First-principles data

* Si(111) surface with each topmost Si atom bonded to one H atom, etch step (*Si)SiHF2 + HCl(g) → *SiH + SiHClF2(g) (HCl breaking the last Si-Si back bond), 1.15 nm² slab model: rev-vdW-DF2//r2SCAN+rVV10 (remark: r2SCAN+rVV10 missed its lab check on barriers) ΔE‡ relative to the adsorbed reactants 1.31 eV, relative TS energy (separated reactants = 0) 1.11 eV, transition-state energy relative to the adsorbed products 2.04 eV
* hydroxylated (101) face of α-cristobalite (SiO₂) bearing 4.9 Q³ silanols per nm², etch step (*NH)2(*O)SiF + HF(g) → (*NH)2SiF2 + *OH (HF breaking the Si-O back bond; NH in place of two of the site's O neighbours), 1.63 nm² slab model: HSE06-D3(BJ)//r2SCAN+rVV10 with a CCSD(T) cluster correction (remark: r2SCAN+rVV10 missed its lab check on barriers) ΔE‡ relative to the adsorbed reactants 1.94 eV, relative TS energy (separated reactants = 0) 1.33 eV, reverse activation energy 1.35 eV